{"compound": "gaseous Pd(hfac)2", "system": "name: bis(hexafluoroacetylacetonato)palladium", "method": "ωB97M-V//ωB97X-D3(BJ)", "Pd 4d AO contribution to the excess-electron MO (optimized anion) [%]": 64, "O 2p AO contribution to the excess-electron MO (optimized anion) [%]": 26, "r_rms of the extra electron's orbital in the relaxed anion [angstrom]": 1.7}
{"compound": "gaseous PdO2", "system": "name: palladium dioxide", "method": "ωB97M-V//ωB97X-D3(BJ)", "remark": "a ground state's spin is unsure; spin-contaminated", "Pd 4d AO contribution to the excess-electron MO (optimized anion) [%]": 46, "O 2p AO contribution to the excess-electron MO (optimized anion) [%]": 24, "Pd 5s AO contribution to the excess-electron MO (optimized anion) [%]": 14, "fraction of the excess-electron orbital not spanned by the occupied free-atom shells at the anion equilibrium geometry [%]": 15, "r_rms of the extra electron's orbital in the relaxed anion [angstrom]": 1.5}
{"compound": "gaseous PdOBr", "system": "name: bromooxopalladium", "method": "ωB97M-V//ωB97X-D3(BJ)", "Pd 4d AO contribution to the excess-electron MO (optimized anion) [%]": 51, "O 2p AO contribution to the excess-electron MO (optimized anion) [%]": 21, "Pd 5s AO contribution to the excess-electron MO (optimized anion) [%]": 12, "fraction of the excess-electron orbital not spanned by the occupied free-atom shells at the anion equilibrium geometry [%]": 12, "r_rms of the extra electron's orbital in the relaxed anion [angstrom]": 1.5}